crystal, symmetry, theory, calculated bandgap energy [eV]
Ti2ZnBr4, C2/m, PBEsol+DMFT, 0.00